Computed values

compound; system; theory; remark; stable charge with the Fermi level at the VBM of amorphous In2O3 [e]; stable charge with the Fermi level at the CBM of amorphous In2O3 [e]
O vacancy with added NH near the interface of amorphous HfO2 on amorphous In2O3; d_int = 2.0 Å (in a-HfO2, from interface #1); HSE06; "one site in one model; shallow levels aren't counted; the passivant doesn't stay bonded at the defect; includes a wider rearrangement of the stack"; 4; 0.00